According to r²SCAN molecular dynamics, one impact of a neutral 25 eV F atom on pristine ruthenium (0001) surface (perpendicular impact on a slab at 0 K, lateral offsets of 0.77 Å from an uppermost Ru and 1.30 Å from Ru lying 2.0 Å below the top, depth positive below the highest host atom) (remark: one trajectory, not a mean) has a distance from the projectile to its nearest atom (at 0.5 fs) of 2.96 Å, a distance from the projectile to its nearest atom (at 4.3 fs) of 2.36 Å, a distance from the projectile to its nearest atom (at 8 fs) of 1.77 Å, a distance from the projectile to its nearest atom (at 12.9 fs) of 1.27 Å, a distance from the projectile to its nearest atom (at 18.4 fs) of 1.75 Å and a distance from the projectile to its nearest atom (at 23.4 fs) of 1.61 Å.
At the r²SCAN molecular dynamics level, one impact of a neutral 75 eV Ar atom on fluorine-terminated silicon (100) in the 2×1 reconstruction (one F at each end of every dimer) (θ_i = 0°, aim point 0.1 Å off the centre of the largest gap between the top atoms, impact parameters 1.89 Å to Si (1.2 Å below the top) and 0.15 Å to Si (2.5 Å below the top), T = 0 K, depth zero at the host's topmost atom and positive inward) (remark: one trajectory, not a mean) shows a distance from the projectile to its nearest atom (at 504.9 fs) of 2.70 Å.
At the r²SCAN molecular dynamics level, one impact of a neutral 25 eV Ar atom on amorphous HfO2 with 6.7 OH per nm² (normally incident, aimed 1.81 Å from H at depth 0.8 Å and 1.95 Å from O at depth 1.2 Å, substrate temperature 0 K, depths relative to the highest substrate atom, negative above it) (remark: one trajectory, not a mean; a learned potential made the glass) shows a distance from the projectile to its nearest atom (at 37.6 fs) of 2.04 Å, a distance from the projectile to its nearest atom (at 45.9 fs) of 1.82 Å, a distance from the projectile to its nearest atom (at 53.4 fs) of 1.87 Å, a distance from the projectile to its nearest atom (at 77.4 fs) of 2.39 Å, a distance from the projectile to its nearest atom (at 113.4 fs) of 2.47 Å and a distance from the projectile to its nearest atom (at 140.4 fs) of 2.07 Å.
According to r²SCAN molecular dynamics, one impact of a neutral 15 eV Ar atom on bare amorphous Al2O3 (incident along the normal, aimed at a point 0.1 Å from the middle of the widest gap between the top atoms, on a line that passes 0.60 Å from O 1.6 Å below the top and 1.78 Å from Al 1.7 Å below the top, slab at 0 K, depths below the host's highest atom, negative above it) (remark: one trajectory, not a mean; a learned potential made the glass) has a distance from the projectile to its nearest atom (at 1.3 fs) of 3.37 Å, a distance from the projectile to its nearest atom (at 8.9 fs) of 2.73 Å, a distance from the projectile to its nearest atom (at 16.7 fs) of 2.14 Å, a distance from the projectile to its nearest atom (at 25.7 fs) of 1.84 Å, a distance from the projectile to its nearest atom (at 42.9 fs) of 2.27 Å and a distance from the projectile to its nearest atom (at 77.6 fs) of 2.46 Å.